Computed values

At the DFT (PBEsol) level, P replacing S (3-fold site) in Cu2 S4 Tl2 Zr1 [#2] (1/12 substitution) shows a substitutional energy of 1.73 eV.

According to optB86b-vdW, neutral antisite Ni on the Al sublattice (next to 9 Al and 3 Ni) in Al2 Cu1 Ni1 [#8] (36-atom host supercell) has a D(E) averaged from about 0.4 eV below to about 0.4 eV above E$_{F}$ of 0.554 states/eV per atom.

At the DFT-LDA level, BaSr4Ca [P4/mmm] (remark: doubtful: it includes the strain energy of another functional's geometry) shows a formation energy per atom of 0.06 eV/atom.

At the hybrid DFT (HSE06) level, the (111) surface of Ba2 H6 Os1 [#225] (thickness t = 9.2 Å) shows a film thickness t from the outermost nuclear positions of 6.837 Å and a separation of the closest pair of atoms of 1.736 Å.

According to DFT (PBEsol), Bi replacing Zr in Hf1 N4 Nb1 Zr2 [#123] (1/8 substitution) has a substitutional energy of 7.89 eV.

At the hybrid DFT (HSE06) level, neutral antisite Se on the S sublattice (site 2 of 3) in a sheet of Nb1 S3 Se1 W1 (36-atom host supercell) (remark: doubtful: the cells may be in different spin or electronic states, so their differences needn't come from the stated change) shows a D(E) averaged from about 0.4 eV below to about 0.4 eV above E$_{F}$ of 0.274 states/eV per atom.

At the r²SCAN+SOC level, Co1 La6 Pt5 Sc3 [#65] (short dopant–dopant distance) shows a D(E) averaged from about 0.4 eV below to about 0.4 eV above E$_{F}$ of 0.924 states/eV per atom.

According to optB86b-vdW, the (100) surface of niobium oxide arsenate [#85] (thickness t = 16.5 Å) has a VBM depth below vacuum of 7.84 eV.

According to DFT (r2SCAN), the (100) surface of Al2 Au2 Zr1 [#129] (thickness t = 6.1 Å) has a mean nearest-neighbour distance of 2.616 Å, a film thickness t from the outermost nuclear positions of 4.875 Å and a separation of the closest pair of atoms of 2.516 Å.

According to MACE-MPA-0 (machine-learned potential), Al3 Y3 Zn2 [#63] has a cell volume per atom of 22.0 Å^3/atom.

At the r²SCAN-L level, a 2D slab of Ga4 S1 Se3 [#12] (3-layer slab) (remark: doubtful) shows an electron affinity χ of 3.70 eV.

According to MACE-MPA-0 (machine-learned potential), Co1 Ti3 Zn2 [#123] has a cell volume per atom of 14.8 Å^3/atom.